Computed values

At the PBEsol on r2SCAN+rVV10 geometries level, a substrate-free HfO2 film 4 cation layers thick, cut parallel to the (112) plane of the tetragonal P42/nmc crystal (3.6 x 3.6 x 5.2 Å reference cell for hkl, uncovered surfaces) (remark: not checked against measurements; the film left that phase as it relaxed, and what it became depends on the search) shows a surface excess energy per unit area relative to the parent crystal, averaged over both sides of 1.374 J/m², an excess energy over the monoclinic bulk crystal (space group P21/c) of 914.2 meV per cation and an absolute electrostatic potential energy difference between the vacuum regions on either side of the slab of 0.00 eV.
According to PBEsol on r2SCAN+rVV10 geometries, a free-standing (101) film of 8 cation layers cut from polar orthorhombic (Pca21) Hf0.5Zr0.5O2 (polar axis c, Hf and Zr in alternate planes, at +3% biaxial strain, bare) (remark: not checked against measurements; includes the effect of the field from its faces' net charge; it may have no barrier to the lower form; only metastable) has a slab excess energy over the equally strained bulk, divided by the combined area of both faces of 1.612 J/m² and an E − E_bulk(monoclinic P21/c, unstrained) of 610.9 meV per cation.
According to one-shot HSE06 on r2SCAN+rVV10 orbitals and geometries, a substrate-free ZrO2 film with a thickness of 5 cation layers, cut parallel to the (111) plane of the polar Pca21 crystal (polar axis along c, 6 H2O adsorbed on each surface per 46 Å² cell) (remark: not checked against measurements; includes the effect of the field from its faces' net charge) has a surface excess energy per unit area relative to the parent crystal and gaseous H2O at 0 K, averaged over both sides of -0.442 J/m² and a ΔE vs. bulk m-phase (P21/c) and free H2O at 0 K of -63.8 meV per cation.